formula, symmetry, case, functional, remark, result, experiment
trigonal Co1 Cu1 Ni1, P3m1, -, PBEsol, -, average DOS within approximately ±0.2 eV of the Fermi level 1.041 states/eV per atom; avg. Fermi velocity vF 3.123 10⁵ m/s; spin polarisation near the Fermi level -67.10 %; highest spin moment of any atom 1.688 μB, -
rhombohedral As4 In5 Sb1, R3m, -, SevenNet-0 (machine-learned potential), -, C44 14.10 GPa; VRH Poisson's ratio 0.338; Vickers hardness HV from an empirical formula 2.134 GPa, -
hexagonal S1 Ti1(112̄0), P6̄m2, 9.7 Å thin film, PBE, doubtful: it includes the strain energy of another functional's geometry, E_surf 1.71 J/m2, -
monoclinic Bi1 Ge1 Sb1 Te4, P2₁/m, "2D sheet, 1-layer-thick film", HSE06@PBE, -, calculated lowest direct bandgap 1.258 eV, "bulk Bi1 Ge1 Sb1 Te4 (trigonal, R-3m): band gap = 0.2 eV"
tetragonal C2 Ca1(001), I4/mmm, 15.8 Å thin film, r2SCAN, -, average nearest-neighbour interatomic distance 1.686 Å; extent of the slab's atomic coordinates along the surface normal 13.97 Å; minimum distance between any two atoms 1.251 Å, -
orthorhombic C1 N1 Nb2(001), Pmmn, 12.5 Å thin film, PBEsol, -, average DOS within approximately ±0.2 eV of the Fermi level 0.448 states/eV per atom, -
VCoSi, F-43m, "(110) surface, 11.5 Å film", PBEsol, -, E_vac − EF 4.53 eV, -
orthorhombic Si4 Ti3 Zr1, Cmc2₁, -, AM05, -, average DOS within approximately ±0.4 eV of the Fermi level 0.410 states/eV per atom, -